According to r2SCAN shifted to the HSE06 gap, NaLiZnS2 in P3m1 has a n(0) of 2.10, a clamped-ion dielectric permittivity ε(∞) of 4.40, an index of refraction at 589 nm of 2.18, a birefringence in the long-wavelength limit of 0.005, a birefringence at 589 nm of 0.001 and an Abbe number Vd of 18.
At the r2SCAN shifted to the HSE06 gap level, cubic Cu3B7O13Cl boracite shows a n(0) of 1.79, a clamped-ion dielectric permittivity ε(∞) of 3.19, an index of refraction at 589 nm of 1.82, an Abbe number Vd of 32, an E_onset (direct absorption, α = 1/μm) of 3.57 eV and a calculated absorption onset relative to the band gap of 0.02 eV.
According to r2SCAN+rVV10 shifted to the HSE06 gap, C9H16O4 in C2/c has a n(0) of 1.59, a clamped-ion dielectric permittivity ε(∞) of 2.53, an index of refraction at 589 nm of 1.60, a birefringence in the long-wavelength limit of 0.059, a birefringence at 589 nm of 0.062 and an Abbe number Vd of 69.
At the r2SCAN+rVV10 shifted to the HSE06 gap level, C8H11ClCoN3O5P in C2/m shows a n(0) of 1.67, a clamped-ion dielectric permittivity ε(∞) of 2.78, an index of refraction at 589 nm of 1.69, a birefringence in the long-wavelength limit of 0.278, a birefringence at 589 nm of 0.304 and an Abbe number Vd of 37.
According to r2SCAN+U shifted to the HSE06 gap, Ba4SrMn2O9 in P321 has a n(0) of 2.08, a clamped-ion dielectric permittivity ε(∞) of 4.33, an index of refraction at 589 nm of 2.15, a birefringence in the long-wavelength limit of 0.067, a birefringence at 589 nm of 0.082 and an Abbe number Vd of 21.
At the r2SCAN shifted to the HSE06 gap level, SrCoIO6 in P312 shows a n(0) of 1.92, a clamped-ion dielectric permittivity ε(∞) of 3.67, an index of refraction at 589 nm of 1.96, a birefringence in the long-wavelength limit of 0.138, a birefringence at 589 nm of 0.158 and an Abbe number Vd of 32.
According to r2SCAN shifted to the HSE06 gap, Na3Li3MgCl8 in R-3m has a n(0) of 1.64, a clamped-ion dielectric permittivity ε(∞) of 2.69, an index of refraction at 589 nm of 1.66, a birefringence in the long-wavelength limit of 0.000, a birefringence at 589 nm of 0.000 and an Abbe number Vd of 51.
According to r2SCAN+U shifted to the HSE06 gap, Zn2NiAsO6 in C2/c has a n(0) of 2.15, a clamped-ion dielectric permittivity ε(∞) of 4.61, an index of refraction at 589 nm of 2.29, a birefringence in the long-wavelength limit of 0.314, a birefringence at 589 nm of 0.431 and an E_onset (direct absorption, α = 1/μm) of 2.73 eV.